DFT results

Gd3Ga5O12 garnet by r2SCAN, with HSE06's ε∞ → static relative permittivity 13; vs experimental value: static permittivity 12.08 (garnet, single crystal, 298 K)